At the HSE06 level, Hf on Si's site near the interface of monoclinic HfO2(001) on amorphous SiO2 (1.6 Å into the amorphous SiO2 from interface 2, at a site bonded to 4 O) (remark: one site in one model; shallow levels aren't counted; includes a wider rearrangement of the stack) shows a stable charge with the Fermi level at the VBM of monoclinic HfO2 of 0.00 e and a stable charge with the Fermi level at the CBM of monoclinic HfO2 of -1 e.